{"formula": "amorphous In-Ga-Zn oxide (In:Ga:Zn = 2:1:3)", "case": "O atom (bonded to 2 In and 2 Zn; 2.75 Å from the defect) at an O vacancy (charge +2; the missing O was bonded to 2 In and 1 Zn; nearest metals Zn at 2.1 Å, In at 2.2 Å, In at 2.3 Å, In at 3.3 Å and Zn at 3.5 Å)", "xc": "DFT (r2SCAN)", "remark": "such values missed their lab check; a learned potential made the glass", "quadrupole coupling C_Q of ¹⁷O [MHz]": -1.52, "field-gradient asymmetry η": 0.21}
{"formula": "the aqueous conversion of [W(OH)2(H2O)4]²⁺ (octahedral, triplet) to [WO(H2O)5]²⁺ (octahedral, singlet)", "case": "balanced by liquid water", "xc": "ωB97M-V/SMD//B3LYP-D4 with no outer waters", "remark": "not checked against measurements", "standard Gibbs energy change at 25 °C [kJ/mol]": -9.2}
{"formula": "gas-phase reaction Si(OEt)4 + H2S → Si(OEt)3(SH) + EtOH", "xc": "transition-state theory on ωB97M(2)//PBE0-D3(BJ)", "remark": "not checked against measurements; the barrier from the reactants' complex may be much higher", "log10 of the rate per molecule in s⁻¹ under 100 Pa of the co-reactant (200 °C)": -12.6, "log10 of the rate per molecule in s⁻¹ under 100 Pa of the co-reactant (300 °C)": -10.1, "log10 of the rate per molecule in s⁻¹ under 100 Pa of the co-reactant (400 °C)": -8.3}
{"formula": "Sn in place of one Al atom in the top plane of the Al/Co-terminated CoAl(110) surface", "xc": "rev-vdW-DF2", "remark": "run without spin, though it may be magnetic", "height of Sn above the clean surface's top atoms [Å]": 0.45, "displacement of Sn from the lattice site [Å]": 0.45, "distance from Sn to the nearest Co [Å]": 2.56, "distance from Sn to the nearest Al [Å]": 2.90, "Bader charge of Sn [e]": 0.14, "largest displacement of a host atom [Å]": 0.04}
{"formula": "supported Pd_6 cluster on bare WC(0001), W-terminated", "case": "lowest heaped or upright form", "xc": "r2SCAN+rVV10", "shortest Pd-Pd distance within the cluster [Å]": 2.58, "shortest distance to a surface W atom [Å]": 2.59, "net Bader charge on the cluster [e]": -2.47, "net Hirshfeld spin moment on the cluster [μB]": 0.0, "adhesion energy against the free cluster frozen in this shape (positive if bound) [eV]": 17.55}
{"formula": "single gas-phase pair of neutral Al and Mo atoms", "case": "lowest electronic state found, spin-unrestricted", "xc": "scalar-relativistic Hartree-Fock", "remark": "unlike r2SCAN's", "net number of unpaired spins (0.6 Å apart)": 3, "net number of unpaired spins (0.8 Å apart)": 3, "net number of unpaired spins (1.1 Å apart)": 3, "net number of unpaired spins (1.8 Å apart)": 5, "net number of unpaired spins (2.4 Å apart)": 7}
{"formula": "amorphous In-Ga-Zn oxide (In:Ga:Zn = 1:1:2)", "case": "O atom (bonded to 1 In, 1 Ga and 1 Zn at 1.82 to 2.25 Å), defect-free, quenched sample 5", "xc": "HSE06 on r2SCAN geometries", "remark": "such values missed their lab check; a learned potential made the glass", "quadrupole coupling C_Q of ¹⁷O [MHz]": 5.80}
{"formula": "α-quartz SiO2", "sg": "P3221", "case": "Ge on Si's site next to a vacancy of O, charge +1, spin 1/2, about C1 symmetry, nucleus: O with 1 Si at 1.61 Å and 1 Ge at 1.75 Å, 1.75 Å from the atom with the most spin, the 2nd highest in isotropic coupling's size of 3 such", "xc": "r2SCAN on HSE06 geometries", "remark": "this charge is never the stable one; in a test radical the isotropic part was over 25% off the all-electron value", "isotropic ¹⁷O hyperfine coupling a [MHz]": -85.9, "axial ¹⁷O hyperfine coupling b (A∥ = a + 2b) [MHz]": -12.4}
{"formula": "AlN", "case": "antisite Al on the N sublattice, charge +1, spin 3/2, about C3v symmetry, nucleus: N with 4 Al at 1.88 to 1.89 Å, 2.95 Å from the atom with the most spin, mean of 3 alike", "xc": "r2SCAN on HSE06 geometries", "quadrupole coupling eQVzz/h of ¹⁴N [MHz]": 0.38, "net spin on the atom (in its Voronoi cell) [electrons]": 0.098}
{"formula": "the reaction WCp2* → W(Cp)* + (Cp)* on W(110)", "xc": "r2SCAN+rVV10//rev-vdW-DF2", "remark": "the same calculation in rev-vdW-DF2 missed its lab check", "activation barrier from the adsorbed reactant [eV]": 1.01}
{"formula": "interstitial H in amorphous InGaZnO4 (cooled at 3 K/ps)", "case": "168-atom sample no. 1", "xc": "r2SCAN + transition-state theory", "remark": "a learned potential made the glass; not checked against measurements", "ratio of the proton's diffusivity to the deuteron's (at 100 °C)": 2.2, "ratio of the proton's diffusivity to the deuteron's (at 200 °C)": 1.9, "ratio of the proton's diffusivity to the deuteron's (at 300 °C)": 1.7, "ratio of the proton's diffusivity to the deuteron's (at 400 °C)": 1.6}
{"formula": "dangling bond of O3≡Si• type near the SiO2/Si0.5Ge0.5(001) interface (Si0.5Ge0.5 strained to Si)", "case": "3.6 Å into the amorphous SiO2 from interface 2, total charge 0, reaction: Si• + HF → Si-F + H", "xc": "HISS", "remark": "one path at one site in one model; the released atom ends up bonded, not free; not checked against measurements", "energy of the initial state relative to the neutral dangling bond alone and HF in the gas [eV]": -0.37, "energy of the transition state relative to the neutral dangling bond alone and HF in the gas [eV]": 0.85, "reaction energy from separated reactants to separated products [eV]": -1.14}